First-principles data

Task: estimate the GLLB-SC result for HgZn$_{3}$Se$_{2}$Te$_{2}$ in No. 8.
Answer: average electron effective mass 0.06 m₀

Task: estimate the PBEsol result for Rb$_{3}$TlIn$_{4}$Se$_{4}$ in No. 8.
Answer: mass per unit volume 5.297 g cm⁻³, average distance from each atom to its closest neighbor 2.946 Å, lattice parameter a 8.034 Å, b-axis length 10.65 Å, c-axis lattice parameter 9.291 Å and interaxial angle β in the conventional cell 102.9 degrees